Computed values

SiC (F-43m, cubic), substitutional V on the Si site at the (111) intrinsic stacking fault, charge +1, relative to its site in the bulk on the polar fault's lower-energy side
functional: r²SCAN (VASP)
remark: not checked against measurements; uncertain by about 0.01 eV from the potential step across the fault
site energy (0.3 Å from the fault's middle towards the cation face, in hexagonal stacking): 0.131 eV
site energy (2.2 Å from the fault's middle towards the anion face, in hexagonal stacking): 0.218 eV
site energy (2.8 Å from the fault's middle towards the cation face, in cubic stacking): 0.031 eV
site energy (4.7 Å from the fault's middle towards the anion face, in cubic stacking): 0.250 eV
site energy (12.3 Å from the fault's middle towards the anion face, in cubic stacking): 0.244 eV

Si (Fd-3m, cubic), gallium on a silicon site at a coherent twin boundary (CTB) on (111), charge -1, relative to its site in the bulk
functional: PBEsol on rescaled r²SCAN geometries (VASP)
remark: not checked against measurements
site energy (1.2 Å from the fault's middle, in hexagonal stacking): -0.021 eV
site energy (2.0 Å from the fault's middle, in cubic stacking): -0.001 eV

Ge (Fd-3m), Ga on Ge's site at the intrinsic stacking fault on (111), charge 0, with its carrier, as in a heavily doped crystal, relative to its site in the bulk
functional: PBEsol on rescaled r²SCAN geometries (VASP)
remark: not checked against measurements
site energy (0.4 Å from the fault's middle, in hexagonal stacking): -0.026 eV
site energy (2.9 Å from the fault's middle, in hexagonal stacking): -0.028 eV

GaAs (F-43m, cubic), iron at a substitutional gallium site at the extrinsic stacking fault on the (111) plane, charge 0, relative to its site in the bulk
functional: PBEsol on rescaled r²SCAN geometries (VASP)
remark: not checked against measurements
site energy (1.2 Å from the fault's middle towards the anion face, in cubic stacking): -0.010 eV
site energy (2.0 Å from the fault's middle towards the cation face, in hexagonal stacking): -0.025 eV
site energy (4.5 Å from the fault's middle towards the anion face, in hexagonal stacking): -0.032 eV

GaP (F-43m, cubic), S_P at the (111) intrinsic stacking fault, charge +1, relative to its site in the bulk on the polar fault's lower-energy side
functional: r²SCAN (VASP)
remark: not checked against measurements; uncertain by about 0.005 eV from the potential step across the fault
site energy (0.4 Å from the fault's middle towards the anion face, in hexagonal stacking): -0.015 eV
site energy (2.8 Å from the fault's middle towards the cation face, in hexagonal stacking): -0.012 eV
site energy (3.6 Å from the fault's middle towards the anion face, in cubic stacking): 0.001 eV
site energy (5.9 Å from the fault's middle towards the cation face, in cubic stacking): 0.005 eV
site energy (9.9 Å from the fault's middle towards the anion face, in cubic stacking): 0.000 eV